First-principles data

[r2SCAN+rVV10] Cs2RbGaBi2 [Ibam]: formation energy per atom = -0.48 eV/atom
[r²SCAN] Pb4CdF10 [R-3m]: density of states effective mass for electrons = 1.7 mₑ, 300 K effective density of conduction-band states NC = 5.7e+19 cm^-3, energy offset of the second conduction band from the first = 1.16 eV, hole eff. mass = 6.7 mₑ, hole DOS mass mdh = 18 mₑ, Nv at 300 K = 1.9e+21 cm^-3
[r²SCAN] Mg2TiPt9 [P4/mmm, No. 123]: interband ε2 at 0.5 eV = 28, interband ε2 at 0.75 eV = 37, interband ε2 at 1 eV = 35, interband ε2 at 1.25 eV = 37, interband ε2 at 1.5 eV = 34, interband ε2 at 2 eV = 46
[r2SCAN+rVV10] Cs2PbCu2Cl6 [C2/m, No. 12]: formation energy per atom = -1.48 eV/atom